Computed values

formula	symmetry	system	method	remark	γ_surf [J/m2]
Ta8Au	I4/mmm	(001) slab, t_film = 6.8 Å	EAM (force field)	-	2.1
FeCo5Pd	R3m	(11-20) surface, 6.3 Å film	r2SCAN	doubtful: it includes the strain energy of another functional's geometry	2.1
MgHg2ZnS4	R3m	(11-20) surface, 8.0 Å film	r2SCAN	-	0.4
Ba2AuP	R3m	(11-20) slab, t_film = 6.8 Å	BEEF-vdW	doubtful: it includes the strain energy of another functional's geometry	0.6
CaLaCuGa	F-43m	(110) slab, t_film = 10.2 Å	HSE12s	doubtful: it includes the strain energy of another functional's geometry	0.8
FeCo2Al8	Immm	(001) slab, t_film = 5.3 Å	MACE-MPA-0 (machine-learned potential)	not the ground state	1.8
CdHg2Zn2Se5	R3m	(11-20) slab, t_film = 4.2 Å	PBEsol	-	0.2
KAlS2	C2/c	(001) slab, t_film = 10.1 Å	MS-PBEl	doubtful: it includes the strain energy of another functional's geometry	0.5
AgGaOS	P21/c	(001) slab, t_film = 11.6 Å	PBEsol	-	0.5
MgAgCu2	I-4m2	(100) slab, t_film = 9.6 Å	r2SCAN	-	1.2
PuRh3	Pm-3m	(111) slab, t_film = 6.8 Å	PET-OMat-S (machine-learned potential)	-	1.8
Ir4Rh5	I4/mmm	(110) slab, t_film = 11.4 Å	MS1	doubtful: it includes the strain energy of another functional's geometry	3.3
Mn2Te3	P63/mcm	(10-11) slab, t_film = 6.1 Å	r2SCAN	doubtful: it includes the strain energy of another functional's geometry	0.3
Ca2NF	Fd-3m	(001) surface, 9.9 Å film	PBEsol+D3(BJ)	doubtful: it includes the strain energy of another functional's geometry	1.1
SrIrCoB2	I-4m2	(100) slab, t_film = 5.6 Å	r2SCAN	-	2.0
calcium pyrotantalate (Ca2Ta2O7)	C2/m	(110) slab, t_film = 10.9 Å	r2SCAN	-	0.8
GdCuGe	P63/mmc	(11-20) surface, 4.2 Å film	PBEsol+SOC	-	1.5
WPt4	I4/m	(110) slab, t_film = 13.2 Å	optB86b-vdW	doubtful: it includes the strain energy of another functional's geometry	2.6
ordered Mg0.5Hg0.5S	Pmc21	(010) slab, t_film = 14.0 Å	PBEsol	-	0.2
Zr2TiVN4	R3m	(11-20) slab, t_film = 6.2 Å	PBEsol	-	2.6
GaAl2N3	I-4m2	(100) slab, t_film = 9.4 Å	AM05	doubtful: it includes the strain energy of another functional's geometry	2.3
Zr2Rh2In	P4/mbm	(100) slab, t_film = 7.5 Å	HSE06	doubtful: it includes the strain energy of another functional's geometry	1.8
dihafnium nitride (Hf2N)	Pnnm	(001) slab, t_film = 4.8 Å	r2SCAN	-	2.5
Sc2Ni2Si	C2/c	(010) surface, 10.0 Å film	MACE-MPA-0 (machine-learned potential)	-	1.6
NaIrS2	P-3m1	(11-20) slab, t_film = 5.4 Å	HISS	doubtful: it includes the strain energy of another functional's geometry	1.4
La3CSb	P63/mmc	(10-10) slab, t_film = 6.0 Å	r2SCAN+SOC	-	0.6
MnCo2	Cmcm	(001) surface, 5.8 Å film	PET-OMat-S (machine-learned potential)	-	2.5
CuPS	Pnma	(010) slab, t_film = 8.8 Å	PET-OMAD-S (machine-learned potential)	-	0.6
YCo2In	Pmma	(001) slab, t_film = 14.1 Å	HSE06	doubtful: it includes the strain energy of another functional's geometry	1.0
Cd3S2Te	Fdd2	(010) slab, t_film = 19.2 Å	PBEsol	-	0.3
CuCdAlS3	Cm	(010) slab, t_film = 7.6 Å	PET-OMAD-S (machine-learned potential)	-	0.5
Pt2CuGa	I4/mmm	(100) slab, t_film = 4.0 Å	PBEsol	-	1.9